30 nm of silicon doped with phosphorus to 1×10²¹ cm⁻³ over a background boron concentration of 1×10¹⁸ cm⁻³ following a 0.0086 s anneal at 1250 °C with 0.48 times the interstitial density by VASP (LDA) => drive-in 11.3 nm, sheet resistance 139 Ω/sq, slope at the junction 1.20 nm/decade, active dopant at the surface 41.8 10¹⁹ cm⁻³
30 nm of silicon doped with arsenic to 1×10²¹ cm⁻³ over a background boron concentration of 1×10¹⁸ cm⁻³ following a 0.024 s anneal at 1250 °C with 0.8 times the interstitial density by our DFT code (PBEsol) => drive-in 5.00 nm, sheet resistance 188 Ω/sq, slope at the junction 0.598 nm/decade, active dopant at the surface 22.0 10¹⁹ cm⁻³